DFT results

We ran r2SCAN+D4 on the mercury telluride HgTe (Cmcm, orthorhombic) and found that its mass density is 9.45 g/cm³, its formation energy with respect to competing phases is 176 meV/atom and its DOS at the Fermi level is 0.37 per eV per atom. When HgTe (F-43m) is measured, the density is 8.17 g/cm³.
We ran r2SCAN on the rubidium chromium hydride Rb3Cr2H9 (R3m, rhombohedral) and found that its calculated energy band gap is 3.07 eV.
When Ga(BH4)Cl2 (P2_1/m, monoclinic) is calculated with PBE+D3, the total magnetic moment per atom is 0.00 Bohr magnetons per atom.
When the lead manganese fluoride PbMnF6 (R-3, rhombohedral) is calculated with HSE06, the band gap narrowing due to parallel spin alignment (HSE06) is 0.21 eV and the HSE06 band gap E_g for ferromagnetic ordering is 1.18 eV.